DFT results

At the PET-OMAD-S (machine-learned potential) level, Ga$_{2}$AlInSc$_{4}$N$_{8}$ [P2/m] (remark: doubtful: the cell and its end members may not have kept one structure) shows a ΔH$_{mix}$ relative to Sc$_{4}$InAl$_{3}$N$_{8}$ (P2/m) and Sc$_{4}$InGa$_{3}$N$_{8}$ (P2/m) of 1.387 meV/atom.